Nb2Ru3 (I4/mmm) by vdW-DF-cx => electronic density of states near the Fermi level (within about 0.4 eV) 0.762 states/eV per atom
Mo4Al3SiGe4 (#44) by HSE06 => electronic density of states near the Fermi level (within about 0.4 eV) 0.414 states/eV per atom